Computed values

| compound | space group | method | energy of mixing from Fe2CrMn and Fe2MoMn in the Fm-3m structure [meV/atom] | Poisson's ratio (Hill average) | longitudinal speed of sound in a polycrystal [km/s] | transverse speed of sound in a polycrystal [km/s] | elastic Debye temperature [K] |
|---|---|---|---|---|---|---|---|
| Fe₆Cr₂MoMn₃ | Immm | DFT (PBEsol) | 8.271 | 0.330 | 6.570 | 3.307 | 493.5 |